| Crystal | Case | Functional | Remark | Energy of formation from the perovskites, 0.5 SrZrO3 + 0.5 SrHfO3 [meV per formula unit] |
|---|---|---|---|---|
| perovskite SrZrO3 with 4 Hf for Zr in 8 formula units | one quasi-random cell, stress-free | LDA | not checked against measurements | 0.9 |